Relaxed structures from a DFT study of atomic N adsorbed on Mo(110) precovered with 4.5 N(CH3)2 per nm²

They can include metastable forms and reference structures, such as a clean host or a free molecule. Learned potentials proposed many of the starting structures, and made any amorphous part.

A slab (C10H30Mo64N6), relaxed in rev-vdW-DF2 with the first 32 atoms held:
110
Lattice="10.9074 0 0 -3.6358 10.2836 0 0 0 22.5" pbc="T T F"
Mo 0 0 6
Mo 2.727 0 6
Mo 5.454 0 6
Mo 8.181 0 6
Mo -0.909 2.571 6
Mo 1.818 2.571 6
Mo 4.545 2.571 6
Mo 7.272 2.571 6
Mo -1.818 5.142 6
Mo 0.909 5.142 6
Mo 3.636 5.142 6
Mo 6.363 5.142 6
Mo -2.727 7.713 6
Mo 0 7.713 6
Mo 2.727 7.713 6
Mo 5.454 7.713 6
Mo 0.909 1.285 8.226
Mo 3.636 1.285 8.226
Mo 6.363 1.285 8.226
Mo 9.089 1.285 8.226
Mo 0 3.856 8.226
Mo 2.727 3.856 8.226
Mo 5.454 3.856 8.226
Mo 8.181 3.856 8.226
Mo -0.909 6.427 8.226
Mo 1.818 6.427 8.226
Mo 4.545 6.427 8.226
Mo 7.272 6.427 8.226
Mo -1.818 8.998 8.226
Mo 0.909 8.998 8.226
Mo 3.636 8.998 8.226
Mo 6.363 8.998 8.226
Mo 1.794 2.585 10.44
Mo 9.97 2.611 10.447
Mo -1.793 5.126 10.446
Mo 2.699 7.716 10.45
Mo 5.459 -0.001 10.455
Mo 4.524 2.594 10.481
Mo 7.254 2.607 10.492
Mo 0.928 5.132 10.451
Mo 3.633 5.13 10.497
Mo 6.396 5.102 10.507
Mo -2.728 7.716 10.456
Mo 0.013 7.719 10.472
Mo 5.433 7.704 10.452
Mo -3.627 10.271 10.47
Mo -0.885 10.273 10.451
Mo 4.552 10.273 10.454
Mo 0.904 1.298 12.512
Mo 6.243 1.354 12.548
Mo -0.944 6.398 12.52
Mo 4.566 6.445 12.533
Mo 3.638 1.247 12.559
Mo 9.065 1.261 12.61
Mo 7.264 6.375 12.563
Mo 3.717 9.065 12.632
Mo -0.001 3.792 12.667
Mo 2.668 3.947 12.664
Mo 1.833 6.527 12.707
Mo -1.792 8.917 12.703
Mo 0.919 9.01 12.687
Mo 6.513 8.964 12.724
Mo 5.377 3.824 12.945
Mo 8.157 3.806 12.922
N 5.06 9.995 13.75
H 6.89 1.222 14.546
N 3.744 3.879 14.538
N -1.129 3.956 14.507
N 1.478 7.971 14.525
N -3.047 9.005 14.495
N 6.756 3.416 14.598
H -1.185 6.09 14.644
H 0.784 0.842 14.733
H 3.606 8.187 14.769
H 3.67 1.756 14.871
H 3.965 5.966 14.904
H 7.704 6.922 14.87
H -0.602 7.94 14.97
H 9.712 1.905 15.062
C 6.748 2.09 15.236
C -0.893 5.196 15.238
H 6.466 5.385 15.329
C 2.661 8.3 15.334
C -3.011 10.203 15.33
C 3.442 2.716 15.384
C 3.541 5.065 15.385
C 7.66 7.882 15.414
C -0.926 2.881 15.486
H 0.168 5.291 15.528
C 0.361 8.078 15.479
H 2.465 5.253 15.569
H 2.373 2.701 15.668
C 6.682 4.379 15.708
H 2.605 9.331 15.731
H 5.821 1.922 15.804
H 0.131 2.839 15.817
H 10.582 0.05 15.885
H 7.598 1.972 15.931
H 6.676 7.957 15.918
H 0.351 9.085 15.942
H -2.175 10.15 16.055
H -1.511 5.272 16.157
H 2.745 7.611 16.2
H -2.462 7.85 16.199
H 4.035 2.73 16.321
H 7.626 4.398 16.279
H 0.457 7.338 16.3
H 9.367 3.057 16.392
H 5.884 4.093 16.416
H 4.034 4.951 16.37

A slab (C10H30Mo64N6), relaxed in rev-vdW-DF2 with the first 32 atoms held:
110
Lattice="10.9074 0 0 -3.6358 10.2836 0 0 0 22.5" pbc="T T F"
Mo 0 0 6
Mo 2.727 0 6
Mo 5.454 0 6
Mo 8.181 0 6
Mo -0.909 2.571 6
Mo 1.818 2.571 6
Mo 4.545 2.571 6
Mo 7.272 2.571 6
Mo -1.818 5.142 6
Mo 0.909 5.142 6
Mo 3.636 5.142 6
Mo 6.363 5.142 6
Mo -2.727 7.713 6
Mo 0 7.713 6
Mo 2.727 7.713 6
Mo 5.454 7.713 6
Mo 0.909 1.285 8.226
Mo 3.636 1.285 8.226
Mo 6.363 1.285 8.226
Mo 9.089 1.285 8.226
Mo 0 3.856 8.226
Mo 2.727 3.856 8.226
Mo 5.454 3.856 8.226
Mo 8.181 3.856 8.226
Mo -0.909 6.427 8.226
Mo 1.818 6.427 8.226
Mo 4.545 6.427 8.226
Mo 7.272 6.427 8.226
Mo -1.818 8.998 8.226
Mo 0.909 8.998 8.226
Mo 3.636 8.998 8.226
Mo 6.363 8.998 8.226
Mo -0.9 2.545 10.448
Mo 1.82 2.564 10.446
Mo 7.269 2.587 10.44
Mo 3.671 5.16 10.414
Mo 2.726 7.697 10.436
Mo 7.272 10.244 10.444
Mo 2.717 0.001 10.46
Mo 5.451 0.012 10.497
Mo 4.561 2.559 10.487
Mo -1.79 5.135 10.463
Mo 0.895 5.137 10.475
Mo 6.347 5.155 10.46
Mo -0.016 7.731 10.45
Mo 5.426 7.741 10.484
Mo 8.167 7.724 10.495
Mo 4.543 10.258 10.503
Mo 9.096 1.297 12.529
Mo 8.169 3.819 12.531
Mo 1.855 6.434 12.524
Mo 7.269 6.421 12.531
Mo 0.877 8.993 12.546
Mo 0.917 1.298 12.605
Mo 2.749 3.865 12.574
Mo 3.645 1.291 12.749
Mo 6.239 1.295 12.718
Mo 0.045 3.901 12.721
Mo 5.46 3.893 12.678
Mo -0.965 6.352 12.699
Mo 4.52 6.401 12.69
Mo -1.817 8.972 12.682
Mo 3.746 9.003 12.7
Mo 6.409 9.018 12.914
N 1.76 2.646 13.736
N 4.951 0.906 14.502
N -0.475 5.123 14.486
N 4.997 5.146 14.496
H 1.522 9.007 14.542
N 4.885 9.419 14.529
H 8.924 1.296 14.619
N -2.9 9.04 14.563
H 8.615 4.024 14.811
H 7.057 5.586 14.751
H 1.371 6.16 14.804
H 0.347 0.836 14.92
H 3.001 4.499 14.924
H -2.439 6.992 14.878
H 4.943 2.906 15.11
C 8.435 0.452 15.176
H 4.813 7.425 15.164
C 1.244 9.894 15.181
H 7.393 0.763 15.369
C -1.452 4.48 15.372
C 3.857 4.979 15.417
C 6.17 5.327 15.354
C 0.578 5.631 15.37
C -2.895 10.226 15.431
C -2.541 7.927 15.452
C 4.833 1.917 15.559
C 4.758 8.425 15.601
H 0.25 9.719 15.634
H 1.763 0.179 15.782
H 3.518 5.95 15.821
H -0.97 3.664 15.947
H 6.416 4.391 15.896
H 1.06 4.811 15.938
H -1.566 8.121 15.944
H 2.001 9.832 15.991
H 8.976 0.451 16.142
H 3.852 1.855 16.07
H 9.019 5.196 16.098
H 6.014 6.117 16.111
H 0.161 6.361 16.093
H 3.79 8.525 16.131
H 5.625 1.783 16.325
H 4.134 4.347 16.282
H 7.614 7.784 16.252
H -3.524 10.055 16.327
H 5.562 8.543 16.355

A slab (C10H30Mo64N6), relaxed in rev-vdW-DF2 with the first 32 atoms held:
110
Lattice="10.9074 0 0 -3.6358 10.2836 0 0 0 22.5" pbc="T T F"
Mo 0 0 6
Mo 2.727 0 6
Mo 5.454 0 6
Mo 8.181 0 6
Mo -0.909 2.571 6
Mo 1.818 2.571 6
Mo 4.545 2.571 6
Mo 7.272 2.571 6
Mo -1.818 5.142 6
Mo 0.909 5.142 6
Mo 3.636 5.142 6
Mo 6.363 5.142 6
Mo -2.727 7.713 6
Mo 0 7.713 6
Mo 2.727 7.713 6
Mo 5.454 7.713 6
Mo 0.909 1.285 8.226
Mo 3.636 1.285 8.226
Mo 6.363 1.285 8.226
Mo 9.089 1.285 8.226
Mo 0 3.856 8.226
Mo 2.727 3.856 8.226
Mo 5.454 3.856 8.226
Mo 8.181 3.856 8.226
Mo -0.909 6.427 8.226
Mo 1.818 6.427 8.226
Mo 4.545 6.427 8.226
Mo 7.272 6.427 8.226
Mo -1.818 8.998 8.226
Mo 0.909 8.998 8.226
Mo 3.636 8.998 8.226
Mo 6.363 8.998 8.226
Mo 9.988 2.58 10.447
Mo -1.798 5.127 10.439
Mo 6.383 5.132 10.449
Mo 2.721 7.702 10.437
Mo 5.434 7.715 10.444
Mo 1.833 10.277 10.443
Mo 2.721 0.018 10.454
Mo 1.806 2.618 10.46
Mo 4.512 2.613 10.486
Mo 7.241 2.596 10.466
Mo 0.908 5.132 10.493
Mo 3.666 5.105 10.513
Mo -2.72 7.718 10.486
Mo -0.009 7.72 10.463
Mo 4.558 10.249 10.47
Mo -3.616 10.279 10.457
Mo 3.593 1.304 12.527
Mo 6.383 1.267 12.532
Mo 9.014 1.373 12.543
Mo 1.846 6.438 12.548
Mo 4.531 6.389 12.547
Mo 7.259 6.415 12.523
Mo 0.986 9.007 12.547
Mo 0.865 1.222 12.641
Mo 8.174 3.8 12.683
Mo -0.044 3.938 12.677
Mo -0.877 6.526 12.725
Mo -1.756 8.969 12.7
Mo 3.678 9.061 12.698
Mo 6.358 8.934 12.758
Mo 2.642 3.806 12.924
Mo 5.407 3.841 12.918
N -3.192 10.012 13.793
H 4.353 1.23 14.485
N 7.006 3.92 14.504
N -1.075 7.942 14.526
N 4.962 9.02 14.482
N 4.011 3.385 14.583
N 1.04 4.014 14.55
H 1.057 8.44 14.573
H 6.972 6.041 14.695
H 8.901 0.838 14.766
H 1.409 6.119 14.766
H 4.845 6.92 14.815
H 6.895 1.849 14.973
H 0.799 1.946 15.064
C 3.975 2.039 15.176
H 7.83 7.676 15.172
C 0.12 8.461 15.197
C 7.234 5.135 15.282
C 0.915 5.273 15.294
C 5.121 10.188 15.346
C 7.165 2.808 15.447
H 3.759 5.341 15.361
C 4.857 7.869 15.382
C 0.697 2.949 15.508
H -0.146 5.547 15.457
H 2.975 1.772 15.551
H 8.287 5.209 15.602
C -2.094 7.91 15.586
H -0.046 9.484 15.581
C 3.927 4.319 15.717
H 8.211 2.73 15.803
H -0.354 3.057 15.842
H 7.869 0.058 15.99
H 4.686 1.951 16.02
H 3.929 7.92 15.988
H 6.02 10.079 15.985
H 0.404 7.824 16.062
H 5.72 7.817 16.077
H -2.178 8.905 16.064
H 6.593 5.186 16.186
H 6.525 2.954 16.34
H 4.851 4.289 16.32
H 1.405 5.212 16.286
H 1.333 2.995 16.415
H 3.101 4.041 16.393
H -1.826 7.173 16.37

A slab (C10H30Mo64N6), relaxed in rev-vdW-DF2 with the first 32 atoms held:
110
Lattice="10.9074 0 0 -3.6358 10.2836 0 0 0 22.5" pbc="T T F"
Mo 0 0 6
Mo 2.727 0 6
Mo 5.454 0 6
Mo 8.181 0 6
Mo -0.909 2.571 6
Mo 1.818 2.571 6
Mo 4.545 2.571 6
Mo 7.272 2.571 6
Mo -1.818 5.142 6
Mo 0.909 5.142 6
Mo 3.636 5.142 6
Mo 6.363 5.142 6
Mo -2.727 7.713 6
Mo 0 7.713 6
Mo 2.727 7.713 6
Mo 5.454 7.713 6
Mo 0.909 1.285 8.226
Mo 3.636 1.285 8.226
Mo 6.363 1.285 8.226
Mo 9.089 1.285 8.226
Mo 0 3.856 8.226
Mo 2.727 3.856 8.226
Mo 5.454 3.856 8.226
Mo 8.181 3.856 8.226
Mo -0.909 6.427 8.226
Mo 1.818 6.427 8.226
Mo 4.545 6.427 8.226
Mo 7.272 6.427 8.226
Mo -1.818 8.998 8.226
Mo 0.909 8.998 8.226
Mo 3.636 8.998 8.226
Mo 6.363 8.998 8.226
Mo 1.835 2.559 10.447
Mo 7.265 2.578 10.443
Mo 3.61 5.15 10.446
Mo 0.023 7.702 10.442
Mo 2.742 7.698 10.428
Mo 7.265 10.272 10.435
Mo 2.714 0.016 10.481
Mo 5.465 0.009 10.475
Mo -0.878 2.565 10.461
Mo 4.56 2.561 10.454
Mo 0.875 5.163 10.474
Mo 6.335 5.165 10.485
Mo 9.055 5.177 10.484
Mo -2.712 7.671 10.513
Mo 5.433 7.686 10.465
Mo 4.538 10.281 10.477
Mo 9.063 1.384 12.518
Mo 0.011 3.833 12.549
Mo 2.705 3.869 12.527
Mo 0.917 8.956 12.531
Mo 5.454 3.811 12.551
Mo 8.161 3.873 12.559
Mo -1.734 8.91 12.592
Mo 6.421 9.042 12.603
Mo 3.655 1.227 12.685
Mo 6.325 1.31 12.7
Mo 1.815 6.381 12.672
Mo 4.482 6.54 12.654
Mo 3.681 9.103 12.697
Mo 0.971 1.279 12.791
Mo -0.93 6.428 12.924
Mo 7.171 6.371 12.896
N -3.182 9.866 13.752
N 7.105 0.296 14.481
H 9.247 0.779 14.538
N 2.494 1.443 14.516
H 8.939 3.868 14.532
N 5.531 6.409 14.53
N 0.667 6.502 14.511
H 2.638 3.604 14.643
N 8.558 6.013 14.563
H 0.665 8.628 14.698
H 5.441 4.268 14.793
H 0.558 4.434 14.998
H 5.742 8.477 15.006
H 5.101 0.049 15.115
H -1.152 9.677 15.094
C 8.32 0.757 15.164
C 8.563 4.69 15.206
C 2.623 2.684 15.27
C 5.227 5.22 15.332
C 0.908 7.718 15.284
H -2.65 8.005 15.265
C 5.302 7.56 15.425
C 6.084 0.268 15.541
C 2.468 0.39 15.545
C 0.821 5.4 15.463
H 8.17 1.754 15.618
H 7.577 4.416 15.606
H 4.161 5.205 15.627
H 4.219 7.735 15.58
H 1.96 7.776 15.614
C -2.459 6.996 15.655
H 1.866 5.332 15.827
H 3.564 2.696 15.856
H 8.609 0.057 15.975
H 6.02 1.256 16.041
H 1.774 2.819 15.971
H -1.621 4.649 16.04
H 1.547 0.468 16.156
H 3.337 0.491 16.222
H 0.261 7.784 16.183
H 5.829 5.191 16.264
H 7.63 6.72 16.341
H -1.533 7.01 16.256
H 2.696 9.801 16.319
H 0.179 5.555 16.353
H 5.755 7.391 16.421

A slab (C10H30Mo64N5), relaxed in rev-vdW-DF2 with the first 32 atoms held:
109
Lattice="10.9074 0 0 -3.6358 10.2836 0 0 0 22.5" pbc="T T F"
Mo 0 0 6
Mo 2.727 0 6
Mo 5.454 0 6
Mo 8.181 0 6
Mo -0.909 2.571 6
Mo 1.818 2.571 6
Mo 4.545 2.571 6
Mo 7.272 2.571 6
Mo -1.818 5.142 6
Mo 0.909 5.142 6
Mo 3.636 5.142 6
Mo 6.363 5.142 6
Mo -2.727 7.713 6
Mo 0 7.713 6
Mo 2.727 7.713 6
Mo 5.454 7.713 6
Mo 0.909 1.285 8.226
Mo 3.636 1.285 8.226
Mo 6.363 1.285 8.226
Mo 9.089 1.285 8.226
Mo 0 3.856 8.226
Mo 2.727 3.856 8.226
Mo 5.454 3.856 8.226
Mo 8.181 3.856 8.226
Mo -0.909 6.427 8.226
Mo 1.818 6.427 8.226
Mo 4.545 6.427 8.226
Mo 7.272 6.427 8.226
Mo -1.818 8.998 8.226
Mo 0.909 8.998 8.226
Mo 3.636 8.998 8.226
Mo 6.363 8.998 8.226
Mo 5.451 0.001 10.45
Mo 1.797 2.583 10.441
Mo -1.798 5.13 10.446
Mo 0.929 5.129 10.436
Mo 5.449 7.704 10.443
Mo 4.562 10.273 10.45
Mo 4.527 2.593 10.489
Mo 7.239 2.603 10.487
Mo 9.966 2.596 10.469
Mo 3.636 5.129 10.492
Mo 6.395 5.1 10.502
Mo 0.01 7.72 10.474
Mo 2.714 7.722 10.472
Mo 8.174 7.723 10.463
Mo -3.624 10.265 10.46
Mo -0.887 10.277 10.453
Mo 0.911 1.307 12.526
Mo 6.337 1.286 12.546
Mo 9.107 1.264 12.537
Mo -0.922 6.395 12.522
Mo 4.587 6.426 12.549
Mo 7.261 6.374 12.549
Mo 3.635 1.239 12.56
Mo 3.717 8.998 12.55
Mo 0.006 3.806 12.667
Mo 2.674 3.95 12.662
Mo 1.84 6.532 12.701
Mo -1.828 8.92 12.683
Mo 0.871 9.015 12.681
Mo 6.404 9.061 12.698
Mo 5.385 3.815 12.923
Mo 8.155 3.837 12.916
H 7.138 1.242 14.482
N -1.144 3.924 14.503
N 3.75 3.899 14.535
N 1.566 8.007 14.49
N -3.143 9.002 14.463
N 6.756 3.392 14.582
H 3.713 8.406 14.586
H -1.194 6.048 14.69
H 0.816 0.816 14.766
H 7.592 6.902 14.797
H 3.642 1.779 14.874
H 3.973 5.992 14.882
H 9.685 1.853 14.978
H -0.467 7.82 15.074
C 6.761 2.048 15.179
C 2.771 8.454 15.197
C -0.918 5.144 15.273
C -2.987 10.166 15.339
C 3.45 2.744 15.392
C -0.961 2.817 15.447
C 3.554 5.092 15.373
H 6.437 5.339 15.358
C 7.602 7.854 15.361
C 0.514 8.021 15.522
H 5.778 1.764 15.582
H 0.138 5.229 15.585
H 2.478 5.283 15.562
H 2.649 9.474 15.605
H 2.387 2.748 15.703
C 6.655 4.326 15.714
H 0.09 2.753 15.791
H 6.655 7.925 15.933
H 10.659 0.042 15.971
H 7.495 1.977 16.003
H 3.005 7.779 16.048
H 0.461 9.018 16.003
H -2.109 10.039 16.005
H -2.47 7.783 16.089
H -1.551 5.194 16.184
H 4.067 2.747 16.314
H 9.316 2.958 16.348
H 7.59 4.337 16.301
H 0.723 7.277 16.319
H 5.849 4.016 16.402
H 4.054 4.989 16.356
